Calculated properties

4H-SiC:Al (P63mc, [Al] = 1.0×10²¹ cm⁻³, 2.08% of C sites), charge-neutral periodic doping, hexagonal site bonded to 4 silicon atoms, cell fixed to the undoped r2SCAN lattice, dopant site symmetry 3m, no spin-orbit interaction by HSE06 on r2SCAN geometries (remark: not checked against measurements; another form is close in energy, and other methods may prefer it) → magnetic moment per dopant atom 1 μ_B, local magnetic moment of Al 0.14 μ_B, spin moment on the atoms adjacent to Al 0.20 μ_B
2H-MoSe2 (P63/mmc) with Cl on 6.25% of the Se sites (2.0×10²¹ cm⁻³), bulk layered crystal, periodic array of neutral dopants, at the undoped r2SCAN+rVV10 lattice, no spin-orbit coupling by HSE06 on r2SCAN+rVV10 geometries (remark: not checked against measurements; its carriers are neither clearly free nor bound) → magnetic moment per dopant atom 0.99 μ_B, local magnetic moment of Cl 0.04 μ_B, spin moment on the atoms adjacent to Cl 1.31 μ_B